Calculated properties

r2SCAN+rVV10 predicts that a film of cobalt(0001) on thortveitite-type yttrium disilicate (110) (remark: this method failed a lab check: a work of adhesion's change between two substrates) has a work of separation of 1.10 J/m2, a work of adhesion (capped at twice the metal surface energy) of 1.10 J/m2 and an equilibrium contact angle of 125 deg. r2SCAN with hybrid band edges predicts that a 4H-SiC channel with an amorphous Al₀.₆Si₀.₄O₁.₇ dielectric (remark: a learned potential made the glass) has a VBO (barrier for holes) of 3.482 eV. dielectric-dependent PBE0 predicts that a silicon channel with an amorphous Sc₀.₆Ti₀.₄O₁.₇ dielectric (remark: a learned potential made the glass; this method failed its lab check) has a theoretical band-gap energy of the gate insulator of 5.233 eV. r2SCAN with hybrid band edges predicts that a 1L molybdenum diselenide channel with an amorphous Al₀.₉Mg₀.₁O₁.₄₅ dielectric (remark: a learned potential made the glass; this method failed its lab check) has a CBO (Al₀.₉Mg₀.₁O₁.₄₅ relative to MoSe₂) of 1.892 eV and a VBO (barrier for holes) of 3.392 eV. r2SCAN+rVV10 predicts that Fm-3m NdSb(100) on I-4 BPO4(100) has a minimum distance across the interface d_min of 2.68 Å and an interface dipole potential step ΔV of 0.79 eV. r2SCAN+rVV10 predicts that hcp lutetium(0001)/tetragonal trinickel phosphide (110) has a work of separation of 3.94 J/m2, a minimum distance across the interface d_min of 2.53 Å and a CPD of -1.21 eV. r2SCAN+rVV10 predicts that orthorhombic disilicon dinitride oxide (100)/tetragonal titanium aluminide (101) (remark: an idealized interface; this method failed its lab check) has a reciprocal of the relaxed-ion interface capacitance per unit area of -2.3 m²/F and an extra SiO₂-equivalent thickness with electronic and lattice screening of -0.8 Å. r2SCAN+rVV10 predicts that a film of lead(001) on Al-ended 211 MAX-type Ti₂AlN(0001) has a work of separation of 1.30 J/m2, a work of adhesion (capped at twice the metal surface energy) of 0.93 J/m2, an equilibrium contact angle of 0 deg and an interfacial separation of 2.56 Å. r2SCAN+rVV10 predicts that hexagonal boron nitride (0001)/1L gallium selenide (remark: an idealized interface; this method failed its lab check) has a reciprocal of the relaxed-ion interface capacitance per unit area of 8.4 m²/F and an extra SiO₂-equivalent thickness with electronic and lattice screening of 2.9 Å. r2SCAN with HSE06 band edges gives a tungsten disilicide contact on gallium nitride (0001) (remark: this method failed its lab check) an n-type Schottky barrier of 1.50 eV and a p-type Schottky barrier of 1.65 eV. r2SCAN+rVV10 with HSE06 band edges gives the rhombohedral cesium germanium iodide (11-20)/cubic indium oxide (110) heterointerface a VBM of CsGeI₃ relative to In₂O₃ of 2.95 eV and a CBM of CsGeI₃ relative to In₂O₃ of 1.41 eV. DFT (r2SCAN) predicts that crystalline NbTiN₂/amorphous zirconia, with 7 interfacial O atoms per nm² (remark: a learned potential made the glass) has a workfunction of the detached gate metal of 6.637 eV. r2SCAN+rVV10 predicts that a film of antimony(0001) on MnP-type nickel germanide (011) has a work of separation of 0.78 J/m2, a work of adhesion (capped at twice the metal surface energy) of 0.60 J/m2, an equilibrium contact angle of 0 deg and an interfacial separation of 2.01 Å. r2SCAN+rVV10 gives the 1L WSi₂N₄/CuZn(110) interface an unrelaxed interfacial cleavage energy of 0.348 J/m2, an interfacial spacing of 3.42 Å, a work function Φ of the contact of 4.859 eV and a vacuum level change (sheet-covered minus bare surface) of -0.528 eV. r2SCAN with HSE06 band edges predicts that Mo3Os on diamond(111) (remark: this method failed its lab check) has an n-type Schottky barrier of 4.02 eV and a p-type Schottky barrier of 1.28 eV. r2SCAN+rVV10 gives a film of Cu₃Au(111) on Sr-ended orthorhombic perovskite-type strontium zirconate (101) an interfacial separation of 2.60 Å. r2SCAN+rVV10 with HSE06 band edges predicts that P6/mmm SrAg5(0001) on I4/mmm Ba2SnO4(001) (remark: this method failed a lab check: a barrier's change between two metals on one substrate) has an n-type Schottky barrier of 1.61 eV and a p-type Schottky barrier of 2.81 eV. r2SCAN+rVV10 with HSE06 band edges predicts that the tetragonal silver pertechnetate (001)/C-type holmium oxide (100) heterointerface (remark: 4f levels left out) has a VBM of AgTcO₄ relative to Ho₂O₃ of -0.77 eV and a CBM of AgTcO₄ relative to Ho₂O₃ of -3.79 eV. dielectric-dependent PBE0 predicts that amorphous Hf0.5Sc0.5O1.5N0.17 on monolayer MoTe2 (remark: a learned potential made the glass; this method failed its lab check) has a theoretical band-gap energy of the gate insulator of 5.056 eV. dielectric-dependent PBE0 predicts that amorphous Ta0.7Sr0.3O2.05 on Ge (remark: a learned potential made the glass; this method failed its lab check) has a theoretical band-gap energy of the gate insulator of 6.129 eV. r2SCAN+rVV10 predicts that Fm-3m TiC(100) on R-3c In5Cl9(01-12) (remark: this method failed a lab check: work of separation) has a work of separation of 0.33 J/m2. r2SCAN with HSE06 band edges gives HfC on ZnSe(001) (remark: this method failed a lab check: a barrier's change between two contacts on one III–V crystal; this method failed a lab check: a barrier's change between two nitrides or other such compounds on Si or Ge) an n-type Schottky barrier of 0.67 eV and a p-type Schottky barrier of 1.62 eV. DFT (r2SCAN) predicts that P in place of Ge or Si at the interface of CoSi2(001) on Si0.5Ge0.5(001) (1.62×10¹⁴ per cm²) (remark: the contact is strongly strained; an idealized interface; this method failed its lab check) has an E_seg (relative to bulk Si₀.₅Ge₀.₅) of -1.10 eV, an E_seg (relative to bulk CoSi₂) of -0.60 eV and a dopant energy in bulk CoSi₂ relative to bulk Si₀.₅Ge₀.₅ of -0.50 eV. r2SCAN+rVV10 gives the 1L gallium selenide/tungsten(110) interface (remark: the sheet didn't stay whole) an unrelaxed interfacial cleavage energy of 2.191 J/m2, an interfacial spacing of 2.387 Å, a work function Φ of the contact of 4.996 eV and a vacuum level change (sheet-covered minus bare surface) of -0.316 eV. r2SCAN+rVV10 predicts that a film of tin(100) on wolframite-type indium tantalate (−111) (remark: this method failed a lab check: a work of adhesion's change between two substrates) has a work of separation of 0.66 J/m2, a work of adhesion (capped at twice the metal surface energy) of 0.66 J/m2 and an equilibrium contact angle of 83 deg. r2SCAN with HSE06 band edges gives Ga on InGaP2(001) (remark: this method failed a lab check: a barrier's change between two contacts on one III–V crystal; this method failed a lab check: a barrier's change between two nitrides or other such compounds on Si or Ge) an n-type Schottky barrier of 0.94 eV and a p-type Schottky barrier of 0.79 eV. r2SCAN+rVV10 with HSE06 band edges gives the tetragonal Si₃Ge(210) [diamond structure (310)]/orthorhombic germanium monosulfide (100) heterointerface a VBM of Si₃Ge relative to GeS of 0.48 eV and a CBM of Si₃Ge relative to GeS of -0.38 eV. DFT (r2SCAN) predicts that a cobalt monosilicide contact on β-Ga₂O₃(001) has an interface energy E_int of 1.81 J/m2. r2SCAN+rVV10 with HSE06 band edges predicts that a cubic HfW₂(110) contact on trigonal tellurium(10-10) (remark: this method failed a lab check: a barrier's change between two metals on one substrate) has an n-type Schottky barrier of 0.31 eV and a p-type Schottky barrier of 0.10 eV. r2SCAN with HSE06 band edges gives a scandium monosilicide contact on diamond(111) (remark: this method failed its lab check) an n-type Schottky barrier of 4.08 eV and a p-type Schottky barrier of 1.21 eV. DFT (r2SCAN) predicts that largely disordered Tl₃Mo/amorphous zirconia, with 7 interfacial O atoms per nm² (remark: a learned potential made the glass) has a workfunction of the detached gate metal of 4.091 eV. r2SCAN+rVV10 predicts that face-centered cubic silver(100)/hexagonal LaZn₅(10-10) has a work of separation of 2.08 J/m2, a minimum distance across the interface d_min of 2.45 Å and a CPD of 0.18 eV.